Calculated properties

According to PET-OMat-S (machine-learned potential), FeIr2Mo (I-4m2) has a shear modulus (Hill average) of 152.0 GPa, a Young's modulus (Hill average) of 367.7 GPa, an elastic constant C11 of 367.8 GPa, an elastic constant C12 of 176.9 GPa, an elastic constant C13 of 129.2 GPa and an elastic constant C33 of 309.3 GPa. According to PET-MAD-S 1.6 (machine-learned potential), P3SbSiSnZn2 (P1) has a formation energy of -0.23 eV per atom. At the hybrid DFT (HSE06) level, GeSSeSn (Pmmn) (at a pressure of 0.5 GPa) (remark: doubtful: it relaxed to a cell whose proportions differ from the given one's by over 8%) shows a volume of 24.8 Å³ per atom. At the MACE-MPA-0 (machine-learned potential) level, AlTaW6 (P4/mmm) shows a formation energy of 0.03 eV per atom. At the hybrid DFT (HSE06) level, Cd3S3TeZn (Pm) (+1% isotropic strain within the (010) plane) shows a volume of 26.5 Å³ per atom. According to HSE06+BSE, AgCl6Ta (R-3) (biaxially strained by +1.5% in the (0001) plane, cell otherwise fixed) has a binding energy of the lowest direct exciton of 0.932 eV and an energy of the lowest bright exciton of 2.719 eV. At the DFT (r2SCAN) level, BPt2 (P63/mmc) (+0.75% isotropic strain within the (0001) plane) (remark: without LO-TO splitting) shows a highest zone-center phonon frequency of 497 cm⁻¹. At the DFT (r2SCAN) level, AsGaIn2Sb2 (P-4m2) (at a pressure of 4 GPa) shows a change in volume of -6.602 %. According to SevenNet-0+D3(BJ) (machine-learned potential), AlIn3O12Sc4 (P-1) has an elastic Debye temperature of 524.5 K. At the DFT (PBEsol) level, wurtzite MgSe (P63mc) (+1.5% biaxial strain in the (11-20) plane, other dimensions held) shows an energy relative to the unstrained cell of 3.718 meV/atom and a mean in-plane stress, positive in tension of 1.479 GPa. At the HSE06+D3(BJ) level, Pt2S5SeZr (P3m1) shows a shear modulus (Hill average) of 42.47 GPa, a Young's modulus (Hill average) of 102.2 GPa, an elastic constant C11 of 199.0 GPa, an elastic constant C12 of 50.54 GPa, an elastic constant C13 of 23.60 GPa and an elastic constant C33 of 48.56 GPa. At the LAK level, AgCuScSi (F-43m) shows a formation energy of -0.04 eV per atom. At the DFT-LDA level, BCo3Hf (Pm-3m) shows a formation energy of -0.56 eV per atom. According to hybrid DFT (HSE06), As2Bi2KRb3Sr4 (Imm2) has a mean distance from As to its 5 nearest neighbours of 3.205 Å. At the DFT (PBEsol) level, InGaAl4P6 (P3m1) shows a hole mass (harmonic mean over directions) of 0.375 m_e, a shear modulus (Hill average) of 42.34 GPa, a Young's modulus (Hill average) of 108.4 GPa, an elastic constant C11 of 143.9 GPa and an elastic constant C12 of 57.00 GPa. At the PET-OMat-S (machine-learned potential) level, HgMg2Se6Zn3 (P3m1) shows a shear modulus (Hill average) of 19.55 GPa, a Young's modulus (Hill average) of 51.65 GPa, an elastic constant C11 of 74.25 GPa, an elastic constant C12 of 36.94 GPa, an elastic constant C13 of 30.36 GPa and an elastic constant C33 of 89.45 GPa.